Crystal	Case	Functional	Remark	Smallest-magnitude principal value of the ¹⁷O hyperfine tensor [MHz]	Intermediate-magnitude principal value of the ¹⁷O hyperfine tensor [MHz]	Largest-magnitude principal value of the ¹⁷O hyperfine tensor [MHz]	A$_{iso}$^core(¹⁷O) [MHz]
m-hafnium oxide	carbon incorporated on the oxygen sublattice complexed with lutetium incorporated on the hafnium sublattice (CO–LuHf), charge +2, spin 1/2, on the O site with 3 Hf at a mean 2.08 Å, about C1 symmetry, nucleus: O with 1 C at 1.37 Å, 1 Hf at 2.13 Å and 1 Lu at 2.28 Å, 1.37 Å from the atom with the most spin	HSE06	-	6.27	8.02	-57.0	16.5
corundum (alumina)	silicon incorporated on the aluminum sublattice complexed with zirconium incorporated on the aluminum sublattice (SiAl–ZrAl), charge -1, spin 1/2, about C1 symmetry, nucleus: O with 2 Al at 1.71 to 1.75 Å and 1 Zr at 2.11 Å, 2.11 Å from the atom with the most spin	HSE06	this charge is never the stable one	1.75	2.99	-18.8	4.50
monoclinic zirconia	aluminum incorporated on the zirconium sublattice complexed with aluminum incorporated on the zirconium sublattice (AlZr–AlZr), charge -1, spin 1/2, about C1 symmetry, nucleus: O with 1 Al at 1.84 Å and 2 Zr at 2.19 to 2.23 Å, 2.4 Å from the atom with the most spin	HSE06	this charge is never the stable one	-11.1	-11.5	-99.4	24.8